Cd5Hg2ZnS8 (Cm), neutral Cd vacancy (site 3 of 5), 48-atom simulation cell, with respect to the elemental phases; DFT (PBEsol); defect formation energy 3.8 eV
BaGaGeH (P3m1), neutral Ga vacancy, 36-atom simulation cell, with respect to the elemental phases; DFT (LDA) (remark: doubtful: it includes the strain energy of another functional's geometry); defect formation energy 2.9 eV
CdHg2ZnTe4 (R3m), neutral antisite Hg on the Zn sublattice, 32-atom simulation cell, with respect to the elemental phases; DFT (LDA) (remark: doubtful: it includes the strain energy of another functional's geometry); defect formation energy 0.0 eV
InGa4AlSb6 (Pm), neutral antisite Ga on the Sb sublattice (site 5 of 6), 24-atom simulation cell, with respect to the elemental phases; DFT (PBEsol); defect formation energy 1.0 eV
La5Ru2Au (Fmmm), neutral Au vacancy, 32-atom simulation cell, with respect to the elemental phases; PET-OMat-S (machine-learned potential); defect formation energy 2.3 eV
Nb2CN (P3m1), neutral H interstitial, 32-atom cell, from the pure elements; hybrid DFT (HSE06) (remark: doubtful: it includes the strain energy of another functional's geometry); defect formation energy 1.5 eV
CsUCuSe3 (Cmcm), neutral antisite Cu on the U sublattice, 36-atom simulation cell, with respect to the elemental phases; hybrid DFT (HSE06) (remark: doubtful: it includes the strain energy of another functional's geometry); defect formation energy 6.5 eV
Pt2GaSi (P21/m), neutral Ga self-interstitial, 32-atom simulation cell, with respect to the elemental phases; r2SCAN+SOC (remark: doubtful: it includes the strain energy of another functional's geometry); defect formation energy 2.7 eV
HfTiCu2Ge4 (P4mm), neutral Cu-on-Ti antisite, 32-atom cell, from the pure elements; optPBE-vdW (remark: doubtful: it includes the strain energy of another functional's geometry); defect formation energy 2.8 eV
In6N5As (P3m1), neutral In vacancy (site 6 of 6), 36-atom simulation cell, with respect to the elemental phases; MS0 (remark: doubtful: it includes the strain energy of another functional's geometry); defect formation energy 4.5 eV
W3VS4Se4 (Cm), neutral antisite S on the Se sublattice (site 4 of 4), 24-atom simulation cell, with respect to the elemental phases; rVV10; defect formation energy -0.6 eV
Ga9NAs8 (P31m), neutral H interstitial, 36-atom simulation cell, with respect to the elemental phases; DFT (LDA) (remark: doubtful: it includes the strain energy of another functional's geometry); defect formation energy 0.2 eV
In6NPAs4 (C2), neutral As vacancy (site 2 of 4), 36-atom cell, from the pure elements; PET-OMAD-S (machine-learned potential); defect formation energy 2.1 eV
Ga5Al2As7 (Imm2), neutral Al vacancy, 28-atom simulation cell, with respect to the elemental phases; r2SCAN+rVV10; defect formation energy 4.1 eV
Tl2MnGeCl6 (R-3), neutral antisite Ge on the Tl sublattice, 30-atom simulation cell, with respect to the elemental phases; DFT (r2SCAN) (remark: not the ground state); defect formation energy 3.1 eV
AgSO4 (P-1), neutral O self-interstitial, 36-atom simulation cell, with respect to the elemental phases; DFT (r2SCAN); defect formation energy 1.6 eV
TaNbGe4 (C2/m), neutral Ge vacancy (next to 5 Ge, 3 Nb and 2 Ta), 48-atom simulation cell, with respect to the elemental phases; PET-OMat-S (machine-learned potential); defect formation energy 2.1 eV
SrPdSb (I41md), neutral Sb vacancy, 30-atom simulation cell, with respect to the elemental phases; DFT (r2SCAN); defect formation energy 2.9 eV
Cs2RuCl2Br4 (I4/mmm), neutral Cl vacancy, 36-atom simulation cell, with respect to the elemental phases; DFT (r2SCAN); defect formation energy 2.0 eV
BaPt2P2 (I4/mmm), neutral P self-interstitial, 25-atom simulation cell, with respect to the elemental phases; DFT (LDA) (remark: doubtful: it includes the strain energy of another functional's geometry); defect formation energy 0.9 eV
Ca2RhAl3 (P63/mmc), neutral Ca vacancy, 36-atom simulation cell, with respect to the elemental phases; DFT (PBEsol); defect formation energy 2.3 eV
In3Al2AsSb4 (C2), neutral Sb vacancy (next to 2 Al and 2 In), 30-atom simulation cell, with respect to the elemental phases; DFT (LDA) (remark: doubtful: it includes the strain energy of another functional's geometry); defect formation energy 3.2 eV
Zr4CuC2N (R-3m), neutral C vacancy, 32-atom cell, from the pure elements; r2SCAN+SOC (remark: doubtful: it includes the strain energy of another functional's geometry); defect formation energy 2.4 eV
Ti3ZnO (Cmcm), neutral Zn vacancy, 30-atom simulation cell, with respect to the elemental phases; BEEF-vdW (remark: doubtful: it includes the strain energy of another functional's geometry); defect formation energy 2.0 eV